Calculated properties

r2SCAN+rVV10 run on Rb2ZrF6 (rubidium hexafluorozirconate) [P-3m1] finished: compression modulus = 32 GPa
r2SCAN run on BaSrHf2O6 [Pmma] finished: calculated minimum direct band gap = 4.43 eV
HSE06 run on Al1 Ca1 F9 Zr1 [P1] finished: ΔEf = -3.87 eV atom⁻¹
HSE06 run on Ba1 Fr1 Sb1 [P4/nmm] finished: calculated minimum direct band gap = 1.41 eV
r2SCAN run on In1 Mo2 Nb2 O6 [P4/mbm] finished: average volume per atom = 12.9 A^3/atom
r2SCAN run on HfIrBe [Pnma] finished: average volume per atom = 14.5 A^3/atom
r2SCAN+U+V run on FeB2O4 [P-1], element: Fe finished: average linear-response Hubbard U (r2SCAN) = 6.29 eV, mean linear-response V (metal–ligand, r2SCAN) = 0.72 eV
r2SCAN run on Na2 O6 Te1 Ti1 [R3] finished: shear elastic modulus = 44 GPa, Young's modulus (Y) = 112 GPa